Simulation summary

With r²SCAN+U shifted to the HSE06 gap, we obtain for WPO5 [P212121] a n∞ of 2.38, an electronic contribution to the dielectric constant of 5.66, a RI at 589 nm of 0.66, a Δn(λ → ∞) of 0.235, a birefringence at 589 nm of 0.363 and a direct absorption edge (α = 1 μm⁻¹) of 1.17 eV.

Calculations on Na4AgAt5 [R-3m] with r²SCAN+rVV10 shifted to the HSE06 gap yield a n∞ of 2.11, an electronic contribution to the dielectric constant of 4.43, a RI at 589 nm of 2.21, a Δn(λ → ∞) of 0.015, a birefringence at 589 nm of 0.021 and a direct absorption edge (α = 1 μm⁻¹) of 3.10 eV.